Calculated properties

When the neutral Cu interstitial (Cu_{i}) in Mo2S3Te (No. 156) (24 atoms per supercell) is calculated with PBE+D3(BJ) (remark: doubtful), the net magnetic moment of the simulation cell (spin only) is 0.123 Bohr magnetons and the max. atomic spin moment ms is 0.034 Bohr magnetons.

When a neutral Mn vacancy in a sheet of MnPS3 (30-atom cell) is calculated with GGA-PBE (remark: not the ground state), the net magnetic moment of the simulation cell (spin only) is 23 Bohr magnetons and the max. atomic spin moment ms is 4.076 Bohr magnetons.

We ran GGA-PBEsol on a neutral vacant Ge site (Va_{Ge}) in phenacite-type Ge3N4 (28 atoms per supercell) and found that its net magnetic moment of the simulation cell (spin only) is 4 Bohr magnetons.

When a neutral vacant Pd site (Va_{Pd}) in PdCs2Cl4 (No. 123) (28 atoms per supercell) is calculated with GGA-PBE (remark: doubtful), the net magnetic moment of the simulation cell (spin only) is 2 Bohr magnetons.